| crystal | space group | method | VBM offset between the two spin channels [eV] | conduction band edge splitting ΔEc between spin channels [eV] |
|---|---|---|---|---|
| Li₂PuF₆ | P-31m | r²SCAN+U | 1.81 | 0.97 |
| EuAlH₅ | P2₁2₁2₁ | DFT (r2SCAN) | 2.94 | 0.57 |
| BaV(SO4)2 | R-3 | r²SCAN+U | 3.18 | 0.23 |
| TlNpO(PO₄) | C2/c | r²SCAN+U | 1.01 | 0.77 |